* TaW2N3 (P-62m, hexagonal), (10-10) facet, 8.6 Å film: DFT-PBE (remark: doubtful: it includes the strain energy of another functional's geometry) surface energy 1.91 J/m2
* chalcopyrite CuInTe2, (110) facet, 6.7 Å film: DFT (r2SCAN) (remark: doubtful: it includes the strain energy of another functional's geometry) surface energy 0.34 J/m2
* WC-type CrC, (11-20) facet, 5.3 Å film: DFT-PBEsol (remark: doubtful) surface energy 3.92 J/m2
* Ag2CuSn (P21/m, monoclinic), (100) facet, 4.9 Å film: r2SCAN+SOC (remark: doubtful: it includes the strain energy of another functional's geometry) surface energy 0.66 J/m2